DFT results

B3LYP-D4/C-PCM predicts that the breaking of the silicon-silicon bond in Si(SiH3)F2-SiH3 (a molecular model of silicon) by the HF2⁻ ion in water (3 further explicit waters, etchant at 1 mol/L, associative path) (remark: this method missed its lab check) has a Gibbs free energy increase at 25 °C between the two points that define the ωB97M-V barrier of 79.0 kJ mol⁻¹.

B3LYP-D4/C-PCM gives Si–C bond oxidation by H2O2 in aqueous solution for the Si(OH)3-CH3 cluster model of low-k organosilicate glass (3 further explicit waters, etchant at 1 mol/L, multistep oxidation) (remark: this method missed its lab check) a Gibbs free energy increase at 25 °C between the two points that define the ωB97M-V barrier of 158.1 kJ mol⁻¹.

B3LYP-D4/C-PCM gives Si–O bond cleavage in Si(OH)F2-OSiH3 (a cluster model of SiO2) by HF2⁻ in aqueous solution (2 further explicit waters, etchant at 1 mol/L, associative path) (remark: this method missed its lab check) a Gibbs free energy increase at 25 °C between the two points that define the ωB97M-V barrier of 30.0 kJ mol⁻¹.

B3LYP-D4/C-PCM gives the H2O2-induced oxidation in water of the Ge–Si linkage in a Ge(SiH3)(OH)2–SiH3 cluster representing SiGe (4 further explicit waters, etchant at 1 mol/L, multistep oxidation) (remark: this method missed its lab check; ωB97M-V's barriers for Ge and SiGe are far above those from measured etch rates) a Gibbs free energy increase at 25 °C between the two points that define the ωB97M-V barrier of 70.7 kJ mol⁻¹.

B3LYP-D4/C-PCM gives the aqueous cleavage of the In-O bond of In(OH)2(H2O)-OSn(OH)3 (a cluster model of an oxide of In, Ga, Zn or Sn, such as IGZO or ITO) by acid hydrolysis with H3O⁺ (3 further explicit waters, etchant at 1 mol/L, hydrolysis) (remark: this method missed its lab check; the metal has fewer neighbors than in many solids, so may react far more easily than its film; the metal may hold too few waters; ωB97M-V's barriers on metals are below measured ones; forms with a further bridge, which can be much lower, were left out) a Gibbs free energy increase at 25 °C between the two points that define the ωB97M-V barrier of 48.0 kJ mol⁻¹.

B3LYP-D4/C-PCM gives Si–O bond cleavage in Si(OH)3-OSi(OH)3 (a cluster model of SiO2) by HF2⁻ in aqueous solution (3 further explicit waters, etchant at 1 mol/L, associative path) (remark: this method missed its lab check) a Gibbs free energy increase at 25 °C between the two points that define the ωB97M-V barrier of 53.8 kJ mol⁻¹.

B3LYP-D4/C-PCM predicts that the aqueous cleavage of the B-O bond of [B(OH)2F-OSiH3]⁻ (a cluster model of borosilicate glass) by water (3 further explicit waters, in pure water, dissociative path) (remark: this method missed its lab check) has a Gibbs free energy increase at 25 °C between the two points that define the ωB97M-V barrier of 54.3 kJ mol⁻¹.

B3LYP-D4/C-PCM gives the aqueous cleavage of the Si-Br bond of SiH(SiH3)2-Br (a cluster model of silicon after a halogen's etch) by acid hydrolysis with H3O⁺ (3 further explicit waters, etchant at 1 mol/L, associative path) (remark: this method missed its lab check; probably too high, as the hydronium must stay beside the bond) a Gibbs free energy increase at 25 °C between the two points that define the ωB97M-V barrier of 65.7 kJ mol⁻¹.